Computed values

1. the reaction SiCl2N(C(CH3)(NCH3))(CH3)* → Me-amd* + SiCl2* on Ru/Si-terminated CsCl-type RuSi(110), Me-amd: N,N'-dimethylacetamidinate: rev-vdW-DF2 (remark: this method missed its lab check) activation barrier from the adsorbed reactant 0.39 eV
2. gas-phase dissociation Ni(MeCp)⁺ → Ni + MeCp⁺: ωB97M-V//ωB97X-D3(BJ) (remark: not checked against measurements; unsure, as CCSD(T) disagrees; a ground state's spin is unsure) dissociation energy at 0 K 4.08 eV
3. amorphous-phase Zr2Al2O7, reaction Al-O + H2O → Al-OH + H-O of one molecule with one Al-O bond, at one 1.82 Å bond picked as typical, with the attacked Al bonded to 5 O, and the leaving O to 1 Al and 2 Zr at angles of 108° and 136° to the bond, with the molecule beside it, before it reacts: r2SCAN+rVV10 (remark: a learned potential made the glass; other bonds change too) distance from the attacked Al to the leaving O 1.88 Å, distance from the attacked Al to the molecule's O 2.58 Å, distance from the molecule's O to the transferred H 1.01 Å, distance from the leaving O to the transferred H 1.59 Å
4. Si0.5Ge0.5(100)-(2×1), with one H on each dimer atom, etch step (*Ge)2(*SiH)GeH + HF(g) → (*Ge)2(*SiH)GeF + H2(g) (HF replacing H), 1.22 nm² cell: transition-state theory on ωB97M-V//r2SCAN+rVV10 with a CCSD(T) cluster correction (remark: r2SCAN+rVV10 missed its lab check on barriers; a lower path may exist; one random arrangement of the alloy) log10 of the rate of crossing the barrier in s⁻¹ (from the gas at 1 Torr, per free site, 25 °C) -23.5, log10 of the rate of crossing the barrier in s⁻¹ (from the gas at 1 Torr, per free site, 250 °C) -11.8, log10 of the rate of crossing the barrier in s⁻¹ (from the gas at 1 Torr, per free site, 600 °C) -5.5, log10 of the rate constant of crossing the barrier in s⁻¹ (from the adsorbed state, 25 °C) -17.3, log10 of the rate constant of crossing the barrier in s⁻¹ (from the adsorbed state, 250 °C) -4.5
5. adsorbed cyclo[CH(SiH3)CHCHCHCH] on the Ni-terminated δ-Ni2Si(100) surface (axes b < a < c): rev-vdW-DF2 (remark: this method missed its lab check) adsorption energy (negative if bound) -3.08 eV, formation energy (against SiH4(g), CH4(g) and H2(g)) 2.91 eV
6. clean rutile SnO2(110) surface, reaction Sn* + 2 BF3(g) → [2 B in Sn's place, with 2 F adsorbed]* + SnF4(g) at a top Sn atom (originally bonded to 5 O), simulation cell with a 1.29 nm² cross-section parallel to the surface: RPBE//r2SCAN+rVV10 (remark: not checked against measurements; sensitive to the slab's thickness; the new atom lies far from the old one's site) reaction energy of the conversion 0.90 eV
7. gas-phase reaction InMe2F → InMe2 + F: a collision-limit estimate on r2SCAN-D4//PBE0-D3(BJ) (remark: not checked against measurements) log10 of an upper bound on the high-pressure rate constant in s⁻¹ (200 °C) -38.6, log10 of an upper bound on the high-pressure rate constant in s⁻¹ (300 °C) -28.9, log10 of an upper bound on the high-pressure rate constant in s⁻¹ (400 °C) -22.1
8. AlN (wurtzite), Zn content 6.25% and Mo content 2.08% of cation sites, σ = 0, single SQS configuration, Al44Zn3MoN48: r2SCAN+rVV10 mean Bader charge of Al 2.50 e, mean Bader charge of Zn 1.10 e, mean Bader charge of Mo 2.28 e, mean Bader charge of N -2.41 e
9. regular Al-O bond near the interface of Al2O3 on As-terminated In0.5Ga0.5As(001), 1.0 Å into the amorphous Al2O3 from interface 1, the upper As-terminated (001) face of In0.5Ga0.5As against Al2O3, total charge 0, reaction: Al-O + H2 → Al-H + H-O: RPBE + transition-state theory with a kT/h prefactor (remark: one path at one site in one model; the bonds that change differ from those named; not checked against measurements) log10 of the zero-point-corrected forward rate per second (at 125 °C) -15.6, log10 of the zero-point-corrected forward rate per second (at 400 °C) -3.7, log10 of the zero-point-corrected reverse rate per second (at 125 °C) 9.9, log10 of the zero-point-corrected reverse rate per second (at 400 °C) 11.4
10. B3-type GaN with cation-site occupancies of 8.33% Sr and 8.33% Ti, σ = 0, single SQS configuration, Ga40Sr4Ti4N48: r2SCAN (remark: not checked against measurements) lattice constant a 4.590 Å
11. Si_2O≡Si dangling bond near the interface in Si(001)/SiO2/HfO2, distance from interface 4 0.5 Å, within Si, underside (001) face adjoining SiO2: r2SCAN (remark: one site in one model; shallow levels aren't counted) stable charge across the gap of Si 0.00 e
12. dissociation of adsorbed CH3CH2C into adsorbed CH3CHC and H on Mo/Si-terminated tetragonal MoSi2(110): rev-vdW-DF2 (remark: this method missed its lab check) activation barrier from the adsorbed reactant 0.55 eV
13. amorphous InGaZnO4 of low density (5.53 g/cm³), O atom (bonded to 1 Ga and 2 Zn; 1.70 Å from the defect) at an O vacancy holding two H (charge +2; as one H on metal and a hydroxyl; the missing O was bonded to 2 In and 1 Zn; nearest metals In at 2.1 Å, In at 2.1 Å, Zn at 2.6 Å, Zn at 3.6 Å and Zn at 3.6 Å): LAK on r2SCAN geometries (remark: such values missed their lab check; a learned potential made the glass) quadrupole coupling C_Q of ¹⁷O 3.14 MHz
14. gaseous Ge(OAc)2, name: bis(acetato)germanium: ωB97X-D3(BJ) Hirshfeld charge on the Ge atom 0.38 e, Hirshfeld charge on each acetato ligand -0.19 e
15. amorphous Al2O3 between W(110) electrodes with 6.2 more O per nm², O atom (bonded to 3 W at 2.04 to 2.20 Å; 1.3 Å outside the electrode's outer plane) in a stack: r2SCAN ΔSCF (remark: atoms' shifts narrowly missed their lab check; one small model of the interface; the stack has a lower, rebuilt form; the shift's zero is unsure by a few tenths of an eV) core-level O 1s binding-energy shift (relative to the mean line 3 to 5.5 Å from the metal in the amorphous Al2O3) -1.34 eV
16. pristine iridium (111) substrate, surface Ir atom (bonded to 9 Ir, and to N of the adsorbate; 0.2 Å above the adsorbate-free surface's top heavy atom; one of 2 alike) beside intact adsorbed Zr(NMe2)4, 0.98 nm⁻² coverage: PBEsol ΔSCF on r2SCAN+rVV10 geometries (remark: its lab check passed, but had no case like this) core-level Ir 4f7/2 binding energy (from the Fermi level, calibrated to one measured line) 60.69 eV, core-level Ir 4f7/2 binding-energy shift (relative to the substrate's own line) -0.12 eV